Calculated properties

Crystal, Space group, Method, Remark, Result
Al5P3Te3, P6_3, DFT (r2SCAN), -, energy of formation -0.62 eV/atom
Ni(NO3)2 (01-1) surface, P-1, DFT-PBEsol, -, surface energy 0.12 J/m2
Sc3GeSe2, Immm, DFT (r2SCAN), -, net moment 0.00 μB/atom
MoTeO6, Pc, DFT (r2SCAN), -, shear modulus 87 GPa; Young's modulus 194 GPa
stannite Cu2CoSiS4, -, r²SCAN+rVV10, -, bulk modulus 92 GPa
FeCoSb, F-43m, DFT (r2SCAN), -, net moment 1.33 μB/atom
Ca3EuCl4F4, P4mm, DFT (r2SCAN), the magnetic order is undecided, largest atomic moment 6.75 μB; magnetisation 0.38 T; lead of parallel spins over the best other order 0.0 meV per magnetic atom
KNaO, P4/nmm, DFT (r2SCAN), -, shear modulus 19 GPa; Young's modulus 50 GPa
Sr3GaTe4, R-3m, DFT (r2SCAN), -, energy of formation -1.61 eV/atom
Ca4Ta2O9, P-3c1, G0W0@r²SCAN, -, calculated band gap by G0W0 7.04 eV
CuMg2InTe4, I-4, r²SCAN+rVV10, -, bulk modulus 44 GPa
Gd8Si8O27, P1, hybrid DFT (HSE06), -, calculated band gap 5.50 eV
KNiCu5AlAs2, R3m, DFT (r2SCAN), -, energy of formation -0.28 eV/atom
CeTh3Fe4Si4 (001) surface, P4mm, RPBE, -, adsorption energy of N by RPBE -1.03 eV
SrB3O5F, P2_1, DFT (r2SCAN), -, net moment 0.00 μB/atom
ordered Ga0.5Al1.5Te3, P-1, DFT (r2SCAN), -, energy of formation -0.52 eV/atom